DFT results

Calculations on C interstitial near SiO2 on polar-face 4H-SiC (4.2 Å into the 4H-SiC from interface 1, the Si face, (0001), of 4H-SiC against SiO2, bonded to 1 C + 2 Si at charge +2, bonded to 1 C + 3 Si at charge -2, Fermi level at the VBM of 4H-SiC, against graphite) with r2SCAN meta-GGA (remark: one site in one model; a lower state of another sort isn't counted; not checked against measurements) yield a defect formation energy E_f for q = +1 of 4.72 eV and a defect formation energy E_f for q = 0 of 5.85 eV. Calculations on N on O's site in amorphous InGaZnO4 of low density (5.24 g/cm³) (at an O site originally bonded to Ga at 1.91 Å, Zn at 1.95 Å, In at 2.17 Å, Fermi level at the conduction band minimum, against ½N2 and ½O2) with HSE06 hybrid DFT (remark: a learned potential made the glass; not checked against measurements, and a related check on crystals missed; a single hole may be bound too weakly; one site in one model) yield an E^f (q = 0) of 4.44 eV. With HSE06 hybrid DFT, we obtain for amorphous indium zinc oxide (In:Zn = 1:3 in atomic ratio) with interstitial chlorine (at a site where it rests at charge -1 as a chloride ion, with Cl bonded to Zn at 2.40 Å, Zn at 2.40 Å, Zn at 2.41 Å, Zn at 2.61 Å, Fermi level at the conduction band minimum, against ½Cl2) (remark: a learned potential made the glass; not checked against measurements; one site in one model) an E^f (q = -1) of -0.18 eV. Calculations on an interstitial O2 molecule in a-InGaZnO of composition In:Ga:Zn = 1:3:2 (vs. gas-phase O2, Fermi level set to the CB edge, site by a void, relaxed structure for q = 0: triplet O2, zero metal coordination on each O) with HISS (remark: a learned potential made the glass; not checked against measurements, and a related check on crystals missed; without dispersion; one site in one model) yield an E^f (q = 0) of 0.74 eV, an E^f (q = -1) of -0.33 eV and an E^f (q = -2) of -1.19 eV.